HgZnMg2SeTe3 (No. 6) by PET-OMAD-S (machine-learned potential) → formation energy from the elements -0.56 eV per atom
Ru2TaTi (No. 123), (110) surface plane, slab thickness = 6.5 Å by LDA (remark: doubtful) → N(E) within ~0.2 eV of EF 0.794 states/eV per atom
Al5PAs4 (No. 160), (11-20) surface plane, slab thickness = 8.0 Å by PBE → computed band gap 1.20 eV
Ge2CO2 (No. 119), nanosheet, 4 monolayers by LAK → EA 5.81 eV